First-principles data

Calculations on Si diffusion along the Σ11 (113)[1-10] symmetric tilt grain boundary in bcc Mo with DFT (PBEsol) (remark: the same calculation in r2SCAN missed its lab check) yield an activation energy for migration of the Si–vacancy pair on Mo sites along [1-10] of 1.61 eV, an activation energy for migration of the Si–vacancy pair on Mo sites along [33-2] of 2.39 eV, an Em of the Si interstitial/interstitialcy along [1-10] of 1.02 eV and an Em of the Si interstitial/interstitialcy along [33-2] of 2.40 eV.